Computed values

r2SCAN meta-GGA predicts that a BiSnRh2(21-30) slab (No. 187) has a surface energy γ of 1.20 J/m^2.
r2SCAN meta-GGA gives a FeMnB3(151) slab (No. 63) a surface energy γ of 2.10 J/m^2.
r2SCAN meta-GGA gives a PtY2Ge(11-2) slab (No. 11) a surface energy γ of 1.11 J/m^2.
r²SCAN+rVV10 predicts that a W8Ta(110) slab (No. 139) has a surface energy γ of 3.82 J/m^2.
r²SCAN+rVV10 predicts that the (100) surface of NaGdBr4 (P2/c) has a surface energy γ of 0.17 J/m^2.
r²SCAN+rVV10 gives a pyrochlore calcium pyroantimonate(331) slab (remark: may be polar) a surface energy γ of 1.88 J/m^2.
r2SCAN meta-GGA gives a Pd3Mn2(401) slab (No. 65) a surface energy γ of 1.78 J/m^2.
r²SCAN+U+rVV10 gives a MnNi7O16(0001) slab (No. 164) a surface energy γ of 0.20 J/m^2.
r2SCAN meta-GGA gives a Nb6SrO16(010) slab (No. 38) a surface energy γ of 1.15 J/m^2.
r2SCAN meta-GGA gives a GaIrLi(10-10) slab (No. 194) a surface energy γ of 1.18 J/m^2.
r2SCAN meta-GGA predicts that a Mo6WNb3(20-1) slab (No. 11) has a surface energy γ of 3.19 J/m^2.
r2SCAN meta-GGA predicts that a Ho3SbO7(110) slab (No. 63) has a surface energy γ of 1.41 J/m^2.
r2SCAN meta-GGA predicts that an AlMg2AsN4(010) slab (No. 1) has a surface energy γ of 1.59 J/m^2.
r2SCAN meta-GGA predicts that a NiAs-type zirconium monotelluride(10-11) slab (No. 194) has a surface energy γ of 0.81 J/m^2.
r2SCAN meta-GGA gives a Cd2Ti4N(210) slab (No. 227) a surface energy γ of 1.40 J/m^2.
r²SCAN+rVV10 gives a HgMg2Te3(130) slab (No. 44) a surface energy γ of 0.45 J/m^2.